Relaxed structures from a DFT study of interstitial H near the interface of Si3N4 on the polar faces of GaN

They can include metastable forms and reference structures, such as a clean host or a free molecule. Learned potentials proposed many of the starting structures, and made any amorphous part.

A periodic cell (Ga75H22N146Si50, net moment 1 μB), relaxed in r2SCAN:
293
Lattice="11.4786 0 0 -0.4415 11.4701 0 -0.2932 -0.2245 23.9293" pbc="T T T"
H 7.278 10.278 0.038
N 10.159 1.21 0.433
N 0.043 6.62 0.535
N 9.188 4.393 0.677
N 1.688 0.419 0.819
N 6.996 1.948 0.771
N 3.842 2.692 0.815
N 0.767 3.549 0.831
N 6.151 4.969 0.783
N 3.069 5.765 0.844
N 2.174 8.848 0.829
N 10.545 9.624 0.782
N 4.294 11.101 0.77
N 8.311 7.349 0.926
N 5.271 8.065 0.913
N 7.431 10.391 1.027
Ga 8.737 2.487 1.262
Ga 9.244 10.96 1.339
Ga 0.404 1.661 1.361
Ga 5.698 3.152 1.411
Ga 10.957 4.862 1.422
Ga 4.756 6.247 1.433
Ga 1.795 7.016 1.369
Ga 10.145 7.83 1.356
Ga 0.846 10.174 1.394
Ga 6.542 0.265 1.462
Ga 3.362 0.898 1.466
Ga 2.591 4.076 1.457
Ga 7.864 5.554 1.476
Ga 3.922 9.335 1.493
Ga 7.007 8.603 1.578
N 0.359 1.734 3.332
N 8.796 2.5 3.268
N 10.973 4.825 3.338
N 1.7 7.083 3.347
N 10.112 7.842 3.312
N 9.227 10.933 3.307
N 6.536 0.193 3.404
N 3.474 0.945 3.405
N 5.658 3.252 3.365
N 2.576 3.997 3.397
N 7.883 5.546 3.388
N 4.817 6.309 3.392
N 3.915 9.364 3.407
N 0.82 10.12 3.361
N 7.007 8.607 3.474
Ga 1.683 0.446 3.999
Ga 10.095 1.235 3.997
Ga 7.017 1.993 3.973
Ga 3.904 2.732 4.032
Ga 0.808 3.503 3.999
Ga 9.217 4.262 3.991
Ga 6.108 5.023 4.026
Ga 3.026 5.799 3.992
Ga -0.046 6.596 4.018
Ga 8.36 7.332 4.029
Ga 2.127 8.857 4.023
Ga 10.537 9.641 3.986
Ga 7.462 10.424 4.018
Ga 5.231 8.079 4.063
Ga 4.346 11.155 4.061
N 7.01 1.989 5.938
N 9.22 4.274 5.94
N 10.535 9.648 5.943
N 1.691 0.458 5.966
N 10.097 1.226 5.959
N 3.906 2.745 5.981
N 0.814 3.51 5.954
N 6.119 5.033 5.966
N 3.024 5.804 5.952
N -0.061 6.582 5.963
N 8.348 7.345 5.965
N 5.229 8.097 5.995
N 2.134 8.876 5.97
N 7.457 10.416 5.966
N 4.345 11.162 6.003
Ga 6.563 0.211 6.605
Ga 3.448 0.969 6.626
Ga 0.382 1.733 6.629
Ga 8.767 2.494 6.593
Ga 5.676 3.246 6.598
Ga 2.579 4.024 6.605
Ga 10.985 4.79 6.595
Ga 7.889 5.554 6.569
Ga 4.787 6.301 6.602
Ga 1.714 7.088 6.597
Ga 10.108 7.878 6.606
Ga 7.008 8.626 6.58
Ga 3.896 9.373 6.615
Ga 0.814 10.153 6.627
Ga 9.221 10.913 6.614
N 8.761 2.504 8.547
N 10.995 4.799 8.549
N 7.883 5.573 8.507
N 1.718 7.098 8.54
N 6.999 8.633 8.524
N 6.549 0.202 8.568
N 3.447 0.977 8.585
N 0.392 1.735 8.605
N 5.669 3.245 8.551
N 2.578 4.026 8.566
N 4.789 6.298 8.55
N 10.112 7.911 8.556
N 3.892 9.366 8.557
N 0.822 10.16 8.603
N 9.219 10.917 8.575
Ga 9.207 4.308 9.13
Ga -0.052 6.609 9.142
Ga 8.337 7.362 9.123
Ga 5.237 8.093 9.139
Ga 10.089 1.234 9.199
Ga 6.996 1.986 9.192
Ga 3.9 2.761 9.217
Ga 0.832 3.521 9.244
Ga 6.131 5.028 9.154
Ga 3.013 5.81 9.197
Ga 2.135 8.867 9.227
Ga 7.448 10.403 9.185
Ga 4.321 11.15 9.171
Ga 1.709 0.454 9.291
Ga 10.55 9.686 9.285
N 8.346 7.39 11.042
N 10.068 1.253 11.143
N 9.197 4.352 11.058
N 6.143 5.004 11.106
N 3.004 5.815 11.145
N -0.057 6.648 11.067
N 5.247 8.065 11.079
N 4.278 11.107 11.116
N 6.994 1.97 11.166
N 3.901 2.774 11.184
N 0.825 3.538 11.246
N 2.146 8.846 11.191
N 7.436 10.402 11.156
N 1.731 0.448 11.299
N 10.562 9.755 11.325
Ga 10.959 4.88 11.65
Ga 6.485 0.159 11.705
Ga 8.776 2.574 11.697
Ga 7.871 5.636 11.711
Ga 4.797 6.27 11.69
Ga 10.093 7.913 11.732
Ga 7 8.601 11.703
Ga 3.932 9.296 11.747
Ga 3.511 0.985 11.837
Ga 5.679 3.243 11.775
Ga 1.677 7.063 11.819
Ga 0.348 1.727 11.864
Ga 2.595 4.067 11.913
Ga 9.133 11.007 11.863
Ga 0.928 10.118 12.015
H 0.197 1.54 13.405
N 6.084 -0.054 13.531
H 3.961 1.206 13.494
N 8.947 2.96 13.553
N 10.788 5.214 13.589
N 8.073 5.787 13.635
N 4.997 6.128 13.588
N 9.99 7.832 13.636
N 6.976 8.294 13.601
N 2.933 4.286 13.792
N 1.4 7.143 13.752
N 4.053 8.694 13.755
N 9.006 0.007 13.944
N 5.571 3.177 13.851
H -0.021 4.547 14
N 1.575 9.834 13.987
H 6.538 3.41 14.1
Si 9.143 4.583 14.076
Si 8.392 7.427 14.144
H 4.263 9.639 14.115
Si 5.485 7.626 14.191
Si 4.542 4.673 14.324
Si -0.224 6.848 14.261
H 0.429 2.66 14.441
Si 5.491 1.308 14.482
Si 2.384 8.351 14.484
H 9.303 10.973 14.482
Si 6.936 11.186 14.606
Si 8.8 1.719 14.704
N 7.2 1.38 15.234
N 0.538 3.393 15.151
Si 2.16 3.908 15.254
Si 0.883 10.603 15.272
N 1.497 0.81 15.546
N 9.19 4.334 15.745
N 10.655 10.638 15.689
N 3.36 2.743 15.839
N 4.624 0.45 15.911
N 10.061 1.834 15.922
N 5.679 7.655 15.913
N 8.456 7.865 15.861
N 6.572 10.172 15.916
N -0.396 6.793 16.015
N 4.677 4.872 16.054
Si 10.595 3.455 16.162
N 2.814 8.054 16.187
Si -0.141 0.799 16.295
Si 3.002 1.19 16.299
H 9.046 5.128 16.353
N 1.931 5.252 16.398
Si 7.025 8.591 16.434
H 6.464 2.138 16.852
Si 4.546 3.378 16.927
Si 9.794 7.584 16.889
Si 4.379 7.931 16.925
N 1.268 10.026 16.924
Si 5.26 10.873 16.872
Si 0.476 5.742 17.146
Si 3.432 5.41 17.178
Si -0.389 10.189 17.308
N 5.81 2.473 17.578
N 11.053 4.198 17.608
Si 2.492 9.153 17.599
N 4.244 9.596 17.585
H 6.801 6.039 17.815
N 10.27 8.91 17.946
N -0.191 0.294 18.024
N 2.584 1.388 17.951
N 6.881 0.132 18.134
N 9.39 6.428 18.075
N 4.062 6.691 18.118
N 3.518 4.011 18.181
N 7.028 8.759 18.166
H 2.011 0.657 18.347
H 8.795 2.111 18.511
N 0.591 6.733 18.584
Si 7.926 5.965 18.762
Si 2.627 2.782 18.935
Si 7.293 10.347 18.918
Si 6.025 1.429 18.975
Si 10.052 3.857 19.048
N 9.606 2.178 19.125
H 4.378 10.872 19.169
N 8.341 4.407 19.31
N 2.122 8.808 19.336
Si 10.316 0.657 19.436
Si 10.552 6.496 19.362
N 8.908 10.633 19.549
Si 10.079 9.273 19.648
N 4.901 0.284 19.66
Si 6.486 8.067 19.702
Si 4.239 6.143 19.809
N 1.186 2.995 19.914
Si 1.594 7.223 19.936
N 10.892 4.965 20.072
N 5.424 4.88 20.164
N 7.505 6.829 20.224
N 3.63 2.453 20.266
N 6.365 2.499 20.3
N 2.534 5.793 20.257
N 9.899 7.747 20.319
N 6.474 9.711 20.347
Si 7.108 4.053 20.427
N 4.9 7.723 20.362
N 2.154 0.281 20.517
Si 1.711 10.03 20.549
Si 1.067 4.608 20.612
N -0.033 9.871 20.571
Si 3.753 0.838 20.735
Si 4.882 3.373 20.776
Si 1.105 1.573 21.037
N 10.966 0.896 21.131
H -0.385 10.682 21.098
Si 4.768 9.245 21.15
Si 8.698 7.332 21.463
H 0.169 8.202 21.512
N 0.715 7.342 21.554
N 3.186 9.821 21.646
Si 7.254 10.066 21.917
N 8.322 0.253 22.162
N 7.373 4.278 22.16
N 0.756 4.799 22.317
N 8.188 8.717 22.275
N 4.133 0.922 22.403
N 4.569 3.615 22.444
N 9.546 6.006 22.359
Si 9.792 1.225 22.519
N 1.676 2.275 22.514
N 10.119 3.003 22.509
N 5.53 9.998 22.532
H 7.549 0.779 22.595
H 5.53 6.095 22.573
Si -0.16 6.218 22.66
Si 8.976 4.369 22.837
Si 3.443 2.391 23.025
Si 0.378 3.318 23.046
Si 5.818 4.701 22.976
Si 4.07 10.84 22.966
H 1.922 8.615 23.737
H 10.194 9.396 23.69
H 7.958 7.262 23.845
H 5.033 7.879 23.826

A periodic cell (Ga75H22N146Si50, charge -1), relaxed in r2SCAN:
293
Lattice="11.4786 0 0 -0.4415 11.4701 0 -0.2932 -0.2245 23.9293" pbc="T T T"
H 7.19 10.317 0.043
N 10.168 1.216 0.455
N 0.034 6.611 0.542
N 9.182 4.384 0.682
N 6.124 4.961 0.733
N 6.995 1.952 0.809
N 3.844 2.704 0.84
N 0.764 3.55 0.836
N 2.169 8.847 0.832
N 10.54 9.622 0.785
N 4.307 11.082 0.804
N 1.688 0.422 0.854
N 3.055 5.765 0.864
N 8.302 7.342 0.923
N 5.265 8.067 0.894
N 7.416 10.396 1.026
Ga 8.741 2.484 1.247
Ga 10.133 7.824 1.339
Ga 9.231 10.96 1.313
Ga 0.404 1.668 1.364
Ga 5.694 3.163 1.402
Ga 10.95 4.861 1.41
Ga 7.838 5.545 1.436
Ga 4.756 6.247 1.394
Ga 1.782 7.02 1.357
Ga 0.842 10.17 1.384
Ga 6.527 0.265 1.462
Ga 3.377 0.891 1.456
Ga 2.583 4.073 1.457
Ga 3.918 9.326 1.497
Ga 6.999 8.604 1.556
N 0.354 1.735 3.341
N 8.796 2.497 3.27
N 10.965 4.826 3.334
N 1.691 7.084 3.347
N 10.104 7.839 3.306
N 9.219 10.93 3.297
N 6.531 0.193 3.413
N 3.472 0.943 3.409
N 5.652 3.256 3.365
N 2.568 3.996 3.403
N 7.871 5.542 3.365
N 4.814 6.311 3.372
N 3.907 9.357 3.416
N 0.813 10.116 3.361
N 7.001 8.606 3.462
Ga 1.679 0.444 3.986
Ga 10.089 1.23 3.99
Ga 7.011 1.994 3.958
Ga 3.899 2.731 4.025
Ga 0.801 3.505 3.994
Ga 9.207 4.263 3.974
Ga 6.1 5.026 4.013
Ga 3.024 5.802 3.973
Ga -0.054 6.596 4.01
Ga 8.349 7.326 4.008
Ga 2.119 8.855 4.019
Ga 10.528 9.639 3.972
Ga 7.455 10.421 4.005
Ga 5.228 8.075 4.053
Ga 4.341 11.152 4.058
N 7.004 1.989 5.929
N 0.804 3.511 5.95
N 9.211 4.276 5.927
N 3.019 5.806 5.941
N 10.524 9.645 5.933
N 1.683 0.455 5.959
N 10.088 1.222 5.954
N 3.898 2.744 5.975
N 6.112 5.034 5.955
N -0.07 6.582 5.958
N 8.34 7.343 5.95
N 5.223 8.095 5.987
N 2.126 8.874 5.967
N 7.452 10.413 5.957
N 4.339 11.159 5.999
Ga 6.557 0.209 6.597
Ga 3.441 0.966 6.619
Ga 0.375 1.732 6.621
Ga 8.76 2.494 6.584
Ga 5.67 3.246 6.589
Ga 2.572 4.025 6.595
Ga 10.975 4.79 6.588
Ga 7.88 5.553 6.561
Ga 4.78 6.3 6.597
Ga 1.708 7.085 6.591
Ga 10.099 7.877 6.6
Ga 7.001 8.624 6.574
Ga 3.89 9.37 6.61
Ga 0.804 10.149 6.62
Ga 9.213 10.91 6.61
N 8.755 2.504 8.535
N 5.662 3.245 8.537
N 10.986 4.797 8.538
N 7.875 5.572 8.496
N 4.784 6.296 8.542
N 1.711 7.095 8.531
N 10.103 7.91 8.548
N 6.993 8.632 8.516
N 3.886 9.362 8.546
N 6.544 0.201 8.555
N 3.439 0.972 8.57
N 0.382 1.734 8.591
N 2.57 4.026 8.551
N 0.81 10.15 8.588
N 9.211 10.913 8.567
Ga 9.199 4.309 9.13
Ga -0.059 6.608 9.141
Ga 8.329 7.36 9.124
Ga 5.229 8.091 9.142
Ga 10.079 1.232 9.197
Ga 6.988 1.987 9.187
Ga 3.891 2.757 9.211
Ga 0.826 3.521 9.239
Ga 6.123 5.025 9.158
Ga 3.008 5.808 9.196
Ga 2.13 8.865 9.227
Ga 7.44 10.403 9.189
Ga 4.314 11.147 9.175
Ga 1.699 0.446 9.278
Ga 10.54 9.685 9.291
N 8.338 7.387 11.036
N 10.053 1.25 11.134
N 6.987 1.977 11.148
N 9.19 4.355 11.05
N 6.135 4.999 11.105
N 3 5.816 11.136
N -0.064 6.646 11.058
N 5.24 8.065 11.073
N 4.273 11.106 11.104
N 1.702 0.432 11.248
N 3.887 2.769 11.157
N 0.819 3.537 11.231
N 2.143 8.843 11.182
N 7.426 10.404 11.15
N 10.546 9.751 11.321
Ga 6.474 0.168 11.715
Ga 8.767 2.577 11.698
Ga 10.954 4.879 11.657
Ga 7.862 5.637 11.727
Ga 4.791 6.271 11.703
Ga 10.084 7.906 11.741
Ga 6.993 8.6 11.709
Ga 0.344 1.718 11.847
Ga 5.656 3.229 11.773
Ga 1.671 7.061 11.824
Ga 3.929 9.301 11.763
Ga 3.473 0.973 11.855
Ga 2.596 4.064 11.915
Ga 9.115 11.01 11.887
Ga 0.924 10.113 12.019
H 3.666 1.117 13.416
H 0.208 1.528 13.382
N 6.109 0.018 13.535
N 8.956 2.962 13.544
N 10.786 5.215 13.583
N 8.077 5.791 13.642
N 5.009 6.131 13.59
N 9.99 7.832 13.637
N 6.981 8.3 13.595
N 1.395 7.135 13.744
N 4.056 8.703 13.749
N 5.563 3.157 13.845
N 2.93 4.319 13.778
N 9.016 -0.012 13.937
H -0.025 4.546 14.006
N 1.559 9.814 13.962
H 6.533 3.412 14.069
Si 9.146 4.583 14.085
H 4.254 9.637 14.146
Si 8.393 7.441 14.17
Si 5.494 7.633 14.207
Si 4.538 4.68 14.34
Si -0.225 6.848 14.274
H 0.449 2.667 14.445
Si 2.383 8.34 14.493
H 9.312 10.961 14.486
Si 5.607 1.347 14.568
Si 8.835 1.715 14.701
Si 6.935 11.178 14.65
N 0.543 3.417 15.135
N 7.259 1.4 15.259
Si 2.163 3.938 15.254
Si 0.895 10.597 15.261
N 1.499 0.81 15.474
N 9.204 4.328 15.748
N 10.669 10.629 15.689
N 4.619 0.511 15.8
N 3.351 2.79 15.823
N 10.099 1.832 15.898
N 5.698 7.667 15.912
N 8.457 7.894 15.872
N -0.402 6.79 16.021
N 6.54 10.221 15.969
N 4.694 4.876 16.058
Si 3.012 1.218 16.211
Si 10.613 3.453 16.168
N 2.803 8.039 16.175
Si -0.109 0.794 16.282
H 9.041 5.109 16.37
N 1.943 5.266 16.399
Si 7.017 8.648 16.462
Si 4.581 3.367 16.936
Si 9.791 7.589 16.914
Si 4.379 7.938 16.911
N 1.293 10.029 16.907
H 6.585 2.248 17.035
Si 5.179 11.004 17.063
Si 3.445 5.395 17.199
Si 0.493 5.75 17.155
Si -0.361 10.186 17.309
N 4.24 9.568 17.549
N 11.077 4.191 17.612
Si 2.519 9.169 17.623
N 5.823 2.512 17.662
N 2.538 1.376 17.855
H 6.817 6.022 17.853
N -0.15 0.304 18.007
H 4.739 0.454 18.04
N 10.32 8.902 17.964
N 9.402 6.42 18.096
N 4.067 6.69 18.107
N 6.968 0.138 18.219
N 3.522 3.992 18.181
N 7.101 8.764 18.179
H 2.049 0.604 18.282
N 0.612 6.73 18.594
H 8.71 2.101 18.78
Si 7.934 5.965 18.808
Si 2.713 2.701 18.899
Si 7.4 10.356 18.932
Si 5.814 1.206 19.04
N 9.657 2.179 19.146
Si 10.071 3.857 19.052
N 8.379 4.403 19.341
Si 10.376 0.656 19.434
Si 10.578 6.48 19.379
N 2.114 8.824 19.362
N 9.02 10.636 19.556
Si 6.524 8.103 19.729
Si 10.142 9.27 19.677
Si 4.296 6.243 19.823
Si 1.618 7.24 19.947
N 3.933 2.171 19.986
N 1.392 2.998 19.995
N 10.961 4.938 20.073
N 4.605 11.263 20.108
N 5.439 4.861 20.166
N 6.418 2.414 20.333
N 2.578 5.831 20.274
N 7.515 6.832 20.262
N 9.921 7.737 20.334
N 4.918 7.88 20.295
Si 7.132 3.964 20.414
N 6.687 9.703 20.368
N 2.183 0.277 20.517
Si 1.164 4.625 20.614
N -0.001 9.851 20.65
Si 1.749 10.018 20.632
Si 4.93 3.298 20.709
Si 3.828 0.667 20.804
Si 4.806 9.667 20.869
N 11.022 0.912 21.148
Si 1.17 1.557 21.06
H -0.36 10.674 21.149
Si 8.711 7.334 21.48
H 0.188 8.2 21.542
N 0.719 7.329 21.575
N 3.133 9.791 21.764
Si 7.285 10.035 21.96
N 8.389 0.235 22.17
N 7.368 4.253 22.163
N 0.792 4.794 22.325
N 4.504 3.586 22.368
N 9.559 5.98 22.362
N 8.241 8.692 22.369
H 7.576 0.796 22.45
N 4.085 0.901 22.489
Si 9.822 1.226 22.502
N 10.127 3.001 22.526
H 5.485 6.085 22.539
N 5.556 10.054 22.488
N 1.687 2.26 22.554
Si -0.152 6.2 22.644
Si 8.97 4.359 22.829
Si 5.779 4.683 22.899
Si 3.436 2.368 23.048
Si 0.39 3.319 23.04
Si 4.064 10.782 22.98
H 1.947 8.631 23.739
H 10.17 9.377 23.692
H 7.959 7.302 23.843
H 5.013 7.922 23.805

A periodic cell (Ga75H22N146Si50, charge -1), relaxed in r2SCAN:
293
Lattice="11.4786 0 0 -0.4415 11.4701 0 -0.2932 -0.2245 23.9293" pbc="T T T"
H 7.226 10.351 0.02
N 10.153 1.241 0.45
N 0.042 6.641 0.553
N 9.19 4.416 0.691
N 6.987 1.986 0.817
N 0.757 3.577 0.842
N 6.144 5.002 0.778
N 2.165 8.873 0.83
N 10.535 9.649 0.782
N 4.296 11.112 0.793
N 1.678 0.45 0.856
N 3.825 2.742 0.852
N 3.057 5.792 0.878
N 8.307 7.369 0.927
N 5.26 8.096 0.88
N 7.408 10.423 1.011
Ga 8.737 2.513 1.245
Ga 10.138 7.85 1.34
Ga 9.225 10.986 1.31
Ga 6.517 0.291 1.442
Ga 3.369 0.923 1.45
Ga 0.393 1.694 1.359
Ga 5.683 3.195 1.402
Ga 10.952 4.89 1.418
Ga 4.758 6.277 1.403
Ga 1.785 7.047 1.365
Ga 0.838 10.197 1.38
Ga 2.572 4.103 1.47
Ga 7.855 5.575 1.462
Ga 6.996 8.629 1.541
Ga 3.916 9.357 1.484
N 0.349 1.753 3.342
N 8.794 2.516 3.273
N 10.965 4.844 3.343
N 10.104 7.858 3.309
N 9.215 10.947 3.296
N 6.528 0.208 3.403
N 3.468 0.962 3.408
N 5.648 3.274 3.372
N 2.563 4.016 3.415
N 7.876 5.561 3.385
N 4.814 6.33 3.382
N 1.69 7.103 3.355
N 3.906 9.375 3.409
N 0.811 10.133 3.36
N 6.999 8.624 3.453
Ga 1.677 0.462 3.981
Ga 10.085 1.246 3.99
Ga 7.008 2.009 3.951
Ga 3.896 2.747 4.026
Ga 0.797 3.52 3.999
Ga 9.209 4.277 3.981
Ga 6.1 5.042 4.016
Ga 3.023 5.82 3.978
Ga -0.055 6.613 4.014
Ga 8.348 7.348 4.01
Ga 2.119 8.874 4.018
Ga 10.526 9.657 3.97
Ga 7.45 10.438 3.999
Ga 5.227 8.095 4.051
Ga 4.339 11.169 4.05
N 7.002 1.995 5.929
N 9.21 4.281 5.935
N 3.018 5.813 5.947
N 10.523 9.654 5.934
N 1.682 0.464 5.959
N 10.087 1.229 5.957
N 3.896 2.75 5.979
N 0.803 3.517 5.956
N 6.11 5.04 5.96
N -0.071 6.59 5.963
N 8.338 7.353 5.955
N 5.222 8.104 5.988
N 2.125 8.883 5.969
N 7.449 10.421 5.955
N 4.337 11.166 5.997
Ga 6.554 0.215 6.595
Ga 3.44 0.971 6.619
Ga 0.374 1.737 6.622
Ga 8.757 2.498 6.584
Ga 5.669 3.25 6.589
Ga 2.572 4.031 6.598
Ga 10.974 4.795 6.591
Ga 7.879 5.56 6.56
Ga 4.78 6.307 6.597
Ga 1.708 7.093 6.591
Ga 10.098 7.885 6.599
Ga 6.999 8.632 6.574
Ga 3.89 9.378 6.609
Ga 0.803 10.158 6.617
Ga 9.21 10.916 6.608
N 8.753 2.499 8.538
N 5.662 3.239 8.541
N 10.986 4.793 8.543
N 7.874 5.568 8.498
N 4.783 6.291 8.544
N 1.711 7.092 8.534
N 10.102 7.908 8.549
N 6.991 8.63 8.519
N 3.886 9.36 8.549
N 6.542 0.197 8.558
N 3.44 0.968 8.574
N 0.382 1.73 8.595
N 2.571 4.021 8.557
N 0.809 10.15 8.588
N 9.208 10.91 8.57
Ga 9.198 4.303 9.129
Ga -0.061 6.604 9.138
Ga 8.328 7.356 9.121
Ga 5.227 8.085 9.14
Ga 10.08 1.228 9.196
Ga 6.987 1.98 9.188
Ga 3.892 2.751 9.215
Ga 0.827 3.515 9.242
Ga 6.123 5.019 9.156
Ga 3.007 5.802 9.197
Ga 2.128 8.863 9.222
Ga 7.437 10.4 9.191
Ga 4.313 11.143 9.178
Ga 1.7 0.443 9.28
Ga 10.54 9.682 9.287
N 8.337 7.374 11.034
N 10.056 1.239 11.135
N 9.191 4.338 11.052
N 6.136 4.981 11.106
N 2.997 5.8 11.14
N -0.069 6.633 11.055
N 5.238 8.046 11.074
N 4.273 11.092 11.113
N 6.988 1.958 11.155
N 3.891 2.753 11.167
N 0.821 3.523 11.238
N 2.139 8.832 11.177
N 7.423 10.392 11.158
N 1.709 0.422 11.255
N 10.547 9.74 11.318
Ga 6.47 0.154 11.724
Ga 8.768 2.562 11.7
Ga 10.954 4.865 11.656
Ga 7.864 5.621 11.721
Ga 4.789 6.249 11.703
Ga 10.082 7.895 11.737
Ga 6.991 8.583 11.706
Ga 5.661 3.212 11.777
Ga 1.667 7.049 11.814
Ga 3.925 9.281 11.758
Ga 3.478 0.96 11.867
Ga 0.346 1.704 11.851
Ga 2.599 4.048 11.923
Ga 9.12 10.996 11.878
Ga 0.924 10.101 12.017
H 3.703 1.095 13.438
H 0.211 1.493 13.386
N 6.108 -0.003 13.557
N 8.945 2.94 13.551
N 10.786 5.193 13.584
N 8.074 5.766 13.635
N 5.004 6.092 13.592
N 9.984 7.813 13.632
N 6.974 8.27 13.589
N 1.388 7.121 13.728
N 4.048 8.673 13.741
N 2.95 4.258 13.79
N 9.03 -0.023 13.933
N 5.583 3.12 13.864
H -0.021 4.528 14.005
N 1.557 9.809 13.957
H 6.554 3.379 14.079
Si 9.145 4.564 14.085
H 4.251 9.604 14.137
Si 8.388 7.413 14.162
Si 5.486 7.599 14.196
Si -0.228 6.83 14.267
H 0.438 2.635 14.446
Si 4.553 4.638 14.354
Si 2.369 8.322 14.485
H 9.332 10.955 14.487
Si 5.623 1.325 14.6
Si 6.965 11.149 14.631
Si 8.846 1.699 14.713
N 0.545 3.384 15.133
N 7.274 1.356 15.292
Si 2.171 3.884 15.259
Si 0.892 10.591 15.259
N 1.528 0.796 15.528
N 9.202 4.315 15.748
N 10.666 10.642 15.675
N 3.373 2.728 15.844
N 4.674 0.471 15.912
N 10.103 1.825 15.908
N 5.677 7.623 15.899
N 8.454 7.842 15.867
N 6.592 10.145 15.934
N -0.393 6.781 16.01
N 4.707 4.821 16.075
Si 10.616 3.449 16.173
N 2.77 7.994 16.16
Si -0.1 0.794 16.298
Si 3.032 1.173 16.297
H 9.039 5.098 16.368
N 1.938 5.23 16.375
Si 7.014 8.551 16.477
Si 9.802 7.575 16.903
Si 4.351 7.894 16.894
N 1.275 10.004 16.888
Si 5.274 10.849 16.926
H 6.451 2.079 17.048
Si 4.547 3.336 16.985
Si 3.429 5.384 17.181
Si 0.5 5.74 17.152
Si -0.373 10.182 17.299
N 4.204 9.573 17.425
N 11.078 4.196 17.608
Si 2.488 9.136 17.601
N 5.739 2.383 17.718
H 6.827 6.028 17.862
N 10.295 8.905 17.943
N -0.151 0.297 18.01
N 2.632 1.358 17.951
N 9.417 6.424 18.09
N 4.025 6.673 18.092
N 6.868 0.078 18.186
N 3.492 3.995 18.181
N 7.017 8.7 18.186
H 2.13 0.601 18.391
N 0.625 6.732 18.58
H 8.746 2.132 18.65
Si 7.951 5.986 18.81
Si 7.35 10.276 18.905
Si 2.653 2.753 18.955
Si 6.01 1.307 19.145
N 9.648 2.186 19.117
Si 10.073 3.87 19.058
N 8.371 4.403 19.317
N 2.071 8.836 19.334
Si 10.345 0.657 19.425
Si 10.589 6.509 19.372
H 4.269 9.37 19.543
N 8.968 10.637 19.512
Si 10.127 9.287 19.659
Si 4.313 6.115 19.818
Si 6.401 8.006 19.832
N 1.222 3.007 19.93
Si 1.658 7.23 19.942
N 5.026 0.177 20.002
N 5.472 4.772 20.114
N 10.924 4.975 20.078
N 3.696 2.42 20.243
N 2.546 5.759 20.25
N 7.572 6.831 20.267
N 9.944 7.765 20.335
N 6.615 9.692 20.344
N 6.462 2.443 20.393
Si 7.128 4.039 20.422
N 2.14 0.338 20.483
N 4.963 7.495 20.458
Si 1.118 4.635 20.605
N -0.018 9.893 20.617
Si 1.731 10.075 20.598
Si 4.768 9.993 20.712
Si 3.746 0.833 20.824
Si 4.946 3.311 20.8
Si 1.113 1.601 21.04
N 10.977 0.926 21.141
H -0.384 10.701 21.134
Si 8.722 7.368 21.476
H 0.221 8.226 21.517
N 0.749 7.353 21.57
N 3.109 9.955 21.712
Si 7.244 10.075 21.923
N 8.369 0.272 22.142
N 7.388 4.297 22.176
N 0.772 4.822 22.326
N 8.211 8.737 22.339
H 7.551 0.827 22.419
N 9.572 6.03 22.381
N 5.519 10.238 22.388
N 4.049 0.974 22.508
Si 9.796 1.255 22.491
N 1.659 2.308 22.534
N 10.119 3.03 22.527
N 4.571 3.633 22.456
H 5.533 6.123 22.548
Si -0.141 6.239 22.647
Si 8.982 4.402 22.835
Si 5.822 4.737 22.948
Si 0.371 3.351 23.043
Si 4.024 10.854 22.961
Si 3.419 2.443 23.053
H 1.933 8.648 23.736
H 10.163 9.405 23.69
H 7.962 7.301 23.843
H 4.997 7.92 23.787
